{"formula": "underdense amorphous InGaZnO4 of density 4.75 g/cm³", "case": "Zn atom (bonded to 4 O; 3.54 Å from the defect) at an O vacancy (charge 0; the missing O was bonded to 1 In and 2 Ga; nearest metals Ga at 1.5 Å, In at 1.9 Å, Ga at 2.7 Å, Zn at 3.2 Å and Zn at 3.3 Å)", "xc": "HSE06 on r2SCAN geometries", "remark": "such values missed their lab check; a learned potential made the glass", "zinc-67 quadrupolar coupling C_Q [MHz]": 46.6}